Simulation summary

Formula & System & Theory & Remark & Result \\
\hline
amorphous HfO$_2$ surface bearing 6.7 OH groups per nm² & reaction O-H* + ZnEt2 → O-ZnEt* + C2H6 (ZnEt2 = diethylzinc) at a full inhibitor layer of butanethiol (bound by BuSH + OH* → C4H9S* + H2O; 3.3 per nm²), less one molecule per cell,, surface cell area 1.19 nm², p = 10 Pa & transition-state theory on rev-vdW-DF2//r2SCAN+rVV10 & not checked against measurements; one patch of a glass that a learned potential made; with estimated vibrations & log₁₀ of the net reaction rate per surface site (s⁻¹) at 150 °C, side reactions ignored -0.6; log₁₀ of the net reaction rate per surface site (s⁻¹) at 250 °C, side reactions ignored -0.7; log₁₀ of the net reaction rate per surface site (s⁻¹) at 350 °C, side reactions ignored -0.7 \\
amorphous SiO$_2$ surface bearing 4.1 OH groups per nm² & reaction O-H* + Ta(NtBu)(NMe2)3 → O-Ta(NHtBu)(NMe2)3* (Ta(NtBu)(NMe2)3 = (tert-butylimido)tris(dimethylamido)tantalum) at a full inhibitor layer of (dimethylamino)trimethylsilane (bound by SiMe3(NMe2) + H* → SiC3H9* + C2H7N; 2.8 per nm²), less one molecule per cell,, surface cell area 1.45 nm², p = 10 Pa & transition-state theory on rev-vdW-DF2//r2SCAN+rVV10 & not checked against measurements; one patch of a glass that a learned potential made; the product can fall back, so it assumes a further step that takes 1 s; the slab has a lower form; with estimated vibrations & log₁₀ of the net reaction rate per surface site (s⁻¹) at 150 °C, side reactions ignored -7.2; log₁₀ of the net reaction rate per surface site (s⁻¹) at 250 °C, side reactions ignored -9.1; log₁₀ of the net reaction rate per surface site (s⁻¹) at 350 °C, side reactions ignored -10.4 \\
bare W(110) & reaction SiH2(NEt2)2 → SiH(NEt2)2* + H* (SiH2(NEt2)2 = bis(diethylamino)silane) at a full inhibitor layer of butanethiol (bound by BuSH → C4H9S* + ½ H2; 6.1 per nm²), less one molecule per cell,, 1.48 nm² cell, gas at 10 Pa & transition-state theory on r2SCAN+rVV10 & not checked against measurements; from a constrained structure, not a true saddle; the final products' energy is unknown; the inhibitors move aside, over an unknown barrier; the reference layer relaxed to a lower form; the top may be a constrained point on the way into the layer; with estimated vibrations & log₁₀ of the net reaction rate per surface site (s⁻¹) at 150 °C, side reactions ignored -34.1; log₁₀ of the net reaction rate per surface site (s⁻¹) at 250 °C, side reactions ignored -28.2; log₁₀ of the net reaction rate per surface site (s⁻¹) at 350 °C, side reactions ignored -24.1 \\
TiN (100), bare & reaction [CH3O]* + Mo(CO)6 → [CH3O]Mo(CO)5* + CO at a full inhibitor layer of trimethoxy(phenyl)silane (bound by SiPh(OMe)3 → SiC8H11O2* + CH3O*; 1.1 per nm²), surface cell area 1.78 nm², p = 10 Pa & transition-state theory on optB88-vdW//r2SCAN+rVV10 & not checked against measurements; an unconfirmed saddle; the separated products may be too high; with estimated vibrations & log₁₀ of the net reaction rate per surface site (s⁻¹) at 150 °C, side reactions ignored -8.0; log₁₀ of the net reaction rate per surface site (s⁻¹) at 250 °C, side reactions ignored -6.8; log₁₀ of the net reaction rate per surface site (s⁻¹) at 350 °C, side reactions ignored -6.0 \\
clean (0001) facet of Ru & reaction Ru(acac)2(CO)2 → Ru(acac)(CO)2* + acac* (Ru(acac)2(CO)2 = bis(acetylacetonato)dicarbonylruthenium) at a full inhibitor layer of acetic acid (bound by AcOH → C2H3O2* + ½ H2; 7.6 per nm²), less one molecule per cell,, surface cell area 1.57 nm², p = 10 Pa & transition-state theory on r2SCAN+rVV10 & not checked against measurements; a surface atom is drawn up, over an unknown barrier; from a constrained structure, not a true saddle; its electronic state is in doubt; the final products' energy is unknown; with estimated vibrations & log₁₀ of the net reaction rate per surface site (s⁻¹) at 150 °C, side reactions ignored -62.1; log₁₀ of the net reaction rate per surface site (s⁻¹) at 250 °C, side reactions ignored -50.9; log₁₀ of the net reaction rate per surface site (s⁻¹) at 350 °C, side reactions ignored -43.3 \\
clean (111) facet of Cu & reaction TiBr4 → TiBr3* + Br* at a full inhibitor layer of aniline (bound by aniline → C6H6N* + ½ H2; 5.4 per nm²), surface cell area 1.48 nm², p = 10 Pa & transition-state theory on rev-vdW-DF2//r2SCAN+rVV10 & not checked against measurements; a surface atom is drawn up, over an unknown barrier; from a constrained structure, not a true saddle; includes a rearrangement of the surface; the inhibitors move aside, over an unknown barrier; the product can fall back, so it assumes a further step that takes 1 s; the top may be a constrained point on the way into the layer; the top of the way in, as none of the reaction's own was located; with estimated vibrations & log₁₀ of the net reaction rate per surface site (s⁻¹) at 250 °C, side reactions ignored -26.3; log₁₀ of the net reaction rate per surface site (s⁻¹) at 400 °C, side reactions ignored -20.4; log₁₀ of the net reaction rate per surface site (s⁻¹) at 550 °C, side reactions ignored -16.7 \\
a-Si$_3$N$_4$ with an areal density of 4.3 per nm² for NH$_2$ and 4.3 per nm² for NH & reaction N-H* + Mn(iPr-amd)2 → N-Mn(iPr-amd)* + HiPr-amd (Mn(iPr-amd)2 = bis(N,N'-diisopropylacetamidinato)manganese), surface cell area 2.33 nm², p = 10 Pa & transition-state theory on ωB97M-V//r2SCAN+rVV10 & r2SCAN+rVV10 missed its lab check on sticking probabilities; a higher saddle may lie on the way; its edge-sharing tetrahedra may be unusually reactive; one patch of a glass that a learned potential made; the adsorbed molecule has a nearly broken bond; the slab has a lower form & log₁₀ of the net reaction rate per surface site (s⁻¹) at 150 °C, side reactions ignored 3.5; log₁₀ of the net reaction rate per surface site (s⁻¹) at 250 °C, side reactions ignored 3.6; log₁₀ of the net reaction rate per surface site (s⁻¹) at 350 °C, side reactions ignored 3.4; log₁₀ of the net reaction rate per surface site (s⁻¹) at 450 °C, side reactions ignored 3.2 \\